Simulation summary

compound, symmetry, method, imaginary dielectric function ε2 (interband only) at 3 eV, imaginary dielectric function ε2 (interband only) at 5 eV
BaYAg2, P4/mmm, r2SCAN, 10, 4.2